DFT results

| Compound | Space group | Case | Functional | net magnetic moment of the simulation cell (spin only) [Bohr magnetons] | Largest local magnetic moment (spin contribution) [Bohr magnetons] |
|---|---|---|---|---|---|
| LiCd2AlSe4 | I-4, No. 82 | Sn_Al center, 1 in every 5 substituted | vdW-DF | 0.920 | 0.164 |